First-principles data

| compound | space group | theory | result |
|---|---|---|---|
| UOsIrBe2 | P4/nmm | r2SCAN | energy of formation -0.38 eV per atom |
| CsVTe3 | P63/mmc | PBE | density 5.18 g/cm³; energy above competing phases 26 meV/atom; cohesive energy 3.19 eV/atom; states at Fermi level 1.04 per eV per atom |
| TaNi8 | I4/mmm | PBE | volume 11.5 Å³ per atom |
| KFeCr2Te3 | P21/m | PBE | largest atomic moment 1.95 μB; magnetisation 0.00 T |